{"compound": "Fe8Co5Pd3", "space_group": "Cmm2", "system": "+3% biaxial strain in the (001) plane", "method": "DFT (PBE)", "d_max from Fe to its first coordination shell [Å]": 3.027, "lattice strain Δd/d_0 of the (001) planes [%]": -2.674}